Q: What does r2SCAN give for the (O<sub>i</sub>–C<sub>i</sub>) defect complex in 4H-SiC (4H polytype, charge 0, C1 symmetry, atom: the defect's O, with 1 C and 2 Si as neighbours)?
A: The highest local vibrational mode (LVM) frequency with only this atom allowed to move is 938 cm^-1, the second-highest vibrational wavenumber from the single-atom partial Hessian (all other atoms frozen) is 675 cm^-1 and the single-atom vibrational frequency in the softest direction with all other atoms frozen is 311 cm^-1.